Calculated properties

## w-AlN, lithium–zinc defect pair (LiAl–ZnAl), charge -1, spin 1, about Cs symmetry, nucleus: Al with 4 N at 1.87 to 1.91 Å, 1.91 Å from the atom with the most spin
r2SCAN on HSE06 geometries results
²⁷Al quadrupolar coupling constant: 4.98 MHz
Voronoi spin population of the atom: -0.001 electrons

## sapphire (Al2O3), calcium–hafnium defect pair (CaAl–HfAl), charge +2, spin 1, about C1 symmetry, nucleus: Al with 6 O at 1.79 to 2.16 Å, 5.86 Å from the atom with the most spin
HSE results
²⁷Al quadrupolar coupling constant: -7.03 MHz
EFG asymmetry parameter η: 0.87
Voronoi spin population of the atom: -0.007 electrons
local s-channel spin population (PAW-sphere projection): -0.003 electrons
atomic p spin population ρ_p (PAW sphere): -0.004 electrons
d-orbital spin population in the atom's PAW sphere: -0.001 electrons